DFT results

crystal & symmetry & system & theory & remark & result \\
\hline
interstitial H in amorphous In-W-Zn oxide (In:W:Zn = 3:1:2) & - & mean over sites & DD-PBE0 & a learned potential made the glass; not checked against measurements; leaves out levels buried in the valence band, so may be too shallow & filled Kohn-Sham defect level relative to the conduction band minimum (charge -1, as a hydroxyl beside two trapped electrons) -2.22 eV \\
C & Fd-3m & As on C's site next to interstitial C, charge -1, Cs symmetry & r2SCAN & the defect has a further local mode, which wasn't calculated & mean distance from C to 3 C neighbours (for the defect's C) 1.359 Å; net spin moment 0 μB \\
amorphous In2O3 & - & reaction In-O + HCl → In-Cl + H-O of one molecule with one In-O bond, mean over 2 typical bonds & rev-vdW-DF2 on r2SCAN+rVV10 geometries & the same calculation in r2SCAN+rVV10 missed its lab check on reaction energies; a learned potential made the glass; the search is unsure in glasses with a metal; at some sites it includes a lasting rearrangement of the glass & reaction energy (from the free gas and the empty glass, negative if favourable) 1.66 eV \\
(101) face of α-cristobalite SiO$_{2}$ carrying 4.9 NH$_{2}$ per nm² & - & etch step (*O)Si(OH)3 + H2O(g) → *OH + Si(OH)4(g) (H2O breaking the last Si-O back bond; once the site has reacted with 2 H2O), periodic slab with a lateral area of 1.63 nm² & transition-state theory on HSE06-D3(BJ)//r2SCAN+rVV10 with a ωB97M-V cluster correction & r2SCAN+rVV10 missed its lab check on barriers; a lower path may exist; the surface is metastable, as it has a lower form & log10 of the rate of crossing the barrier in s⁻¹ (from the gas at 1 Torr, per free site, 25 °C) -18.8; log10 of the rate of crossing the barrier in s⁻¹ (from the gas at 1 Torr, per free site, 250 °C) -10.4; log10 of the rate of crossing the barrier in s⁻¹ (from the gas at 1 Torr, per free site, 600 °C) -5.8; log10 of the rate constant of crossing the barrier in s⁻¹ (from the adsorbed state, 25 °C) -16.6; log10 of the rate constant of crossing the barrier in s⁻¹ (from the adsorbed state, 250 °C) -4.2; log10 of the rate constant of crossing the barrier in s⁻¹ (from the adsorbed state, 600 °C) 2.4 \\
amorphous In-Ga-Zn oxide (In:Ga:Zn = 4:1:1) & - & Ga atom (bonded to 5 O; 2.54 Å from the defect) at interstitial H (charge +1; as a hydroxyl; nearest metals Zn at 2.3 Å, Ga at 2.5 Å, In at 2.6 Å, In at 3.4 Å and In at 3.4 Å) & r2SCAN & not checked against measurements; a learned potential made the glass; includes a lasting rearrangement of the glass; without the cell's charged background, about 0.2 eV higher per unit of positive charge; with the core hole its sign may differ & initial-state Ga 1s binding-energy shift (relative to its element's mean in the defect-free film) 0.06 eV; initial-state Ga 1s binding-energy shift (relative to the same atom without the defect) 0.13 eV \\
GaN(10$\bar{1}$0) terminated by Ga–NH$_{2}$ and N–H groups (one per surface Ga and N, respectively) & - & reaction N-H* + TiCl4 → N-TiCl3* + HCl (first ligand exchange), periodic cell with a 0.99 nm² cross section & transition-state theory on r2SCAN+rVV10 & this method missed its lab check on barriers; a higher saddle may lie on the way; the products lie above the transition state & log10 of the rate constant of crossing the barrier in s⁻¹ (from the adsorbed state, 100 °C) -0.3; log10 of the rate constant of crossing the barrier in s⁻¹ (from the adsorbed state, 200 °C) 2.3; log10 of the rate constant of crossing the barrier in s⁻¹ (from the adsorbed state, 300 °C) 4.0; log10 of the rate constant of crossing the barrier in s⁻¹ (from the adsorbed state, 400 °C) 5.2 \\
cubic ScAl$_{2}$ & Fd$\bar{3}$m & unsupported (110) film with a thickness of 0.62 nm, made, 5 atomic layers, Al-terminated on both sides, T = 300 K, transport along [1$\bar{1}$0], projected onto atomic spheres & r2SCAN & magnetic here, unlike the bulk, perhaps spuriously; functionals differ widely on its moments & share of the ballistic conductance (layer 1 from the top, Al) 6.2 %; share of the ballistic conductance (layer 2 from the top, Al/Sc) 42.1 %; share of the ballistic conductance (layer 3 from the top, Al) 3.4 % \\
YAl3N4 & Cm & Ce on Al's site, an ordered alloy, on the 2a site with 4 N neighbours at a mean 1.96 Å & HSE06 & not checked against measurements & emission width at 300 K (electron capture at charge +1) 0.58 eV \\
monoclinic ZrO$_{2}$ & P2$_{1}$/c & substitutional palladium impurity at the zirconium site, defect charge -1, electron spin 1/2, point symmetry ~C1 & r2SCAN on HSE06 geometries & - & net spin on all the O atoms 0.32 electrons; net spin on all the Pd atoms 0.65 electrons; net spin on all the Zr atoms 0.03 electrons \\
lone Mg ad-atom on Ru(10$\bar{1}$0) & - & - & transition-state theory on r2SCAN+rVV10 with PBEsol's prefactor & this method missed its lab check on barriers; the slab's magnetism may be an artefact & rate per path of hopping in the second easiest direction (25 °C) 0.055 s⁻¹; rate per path of hopping in the second easiest direction (100 °C) 33 s⁻¹; rate per path of hopping in the second easiest direction (250 °C) 47000 s⁻¹; rate per path of hopping in the second easiest direction (400 °C) 2.7e+06 s⁻¹ \\
reaction Mo(PhEt)2* → Mo(PhEt)* + PhEt* on Mo(110) precovered with 4.6 O per nm² & - & 1.75 nm² cell, PhEt: ethylbenzene & harmonic transition-state theory on r2SCAN+rVV10//rev-vdW-DF2 & the same calculation in rev-vdW-DF2 missed its lab check on clean surfaces' barriers; the path may rise further; only an estimate, as no saddle converged; may be too fast, as any rise to the separated fragments isn't counted & log10 of the forward rate constant in s⁻¹ (200 °C) 3.3; log10 of the forward rate constant in s⁻¹ (300 °C) 4.8; log10 of the forward rate constant in s⁻¹ (400 °C) 5.9 \\
hexagonal MoP(10$\bar{1}$1) surface & P$\bar{6}$m2 & WC prototype, asymmetric 16.8 Å slab optimized with 1×1 periodicity, cut across a 1.75 Å interplanar gap to end in Mo on one side and P on the other, P site 2.45 Å beneath the top atom on the Mo side & r2SCAN & r2SCAN probably overstates the clean faces' magnetism & outward displacement from the bulk site 0.26 Å; lateral displacement from the bulk site 0.09 Å; Bader charge -0.93 e; shortest P-Mo distance 2.423 Å; atomic magnetic moment 0.01 μB \\
the reaction Zr(CH3CH(CH2)CH3)Cp2Cl* → Zr(CH3C(CH2)CH3)Cp2Cl* + H* on Al-terminated D023-ZrAl3(110) & - & - & RPBE//rev-vdW-DF2 & - & activation barrier from the adsorbed reactant 1.23 eV \\
bare Al(111) & - & O atom (in C12H10Co2O6; bonded to C, and to 2 Al of the surface; one of 2 alike) of reacted dicobalt hexacarbonyl tert-butylacetylene (rearranged), coverage 0.91 per nm² & RPBE ΔSCF on r2SCAN+rVV10 geometries & its lab check passed, but had no case like this; other products may be lower & core-level O 1s binding energy (from the Fermi level, calibrated to one measured line) 532.18 eV \\
solute Zr atom at the (111) pure twist boundary (Σ7 CSL) in fcc Cu & - & most compressed Cu substitutional site, solute coverage 1/1.16 nm⁻² & r2SCAN & this method missed its lab check & segregation energy from a substitutional site in bulk Cu (negative if bound) -0.08 eV \\
the aqueous cleavage of the Ta-O bond of TaO(OH)2-OTaO(OH)2 (a cluster model of Ta2O5) by H3PO4 & - & 6 further explicit waters, etchant at 1 mol/L, a path on which the metal first binds the new group & ωB97M-V/SMD//B3LYP-D4 & this method missed its lab check; the metal has fewer neighbors than in many solids, so may react far more easily than its film; the metal may hold too few waters; ωB97M-V's barriers on metals are below measured ones; forms with a further bridge, which can be much lower, were left out & gas-phase electronic part of the Gibbs energy barrier at 25 °C 71.8 kJ/mol; continuum solvation part of the Gibbs energy barrier at 25 °C -9.3 kJ/mol; zero-point part of the Gibbs energy barrier at 25 °C 2.5 kJ/mol; thermal enthalpy part of the Gibbs energy barrier at 25 °C -2.5 kJ/mol; entropic (-TΔS) part of the Gibbs energy barrier at 25 °C 4.2 kJ/mol \\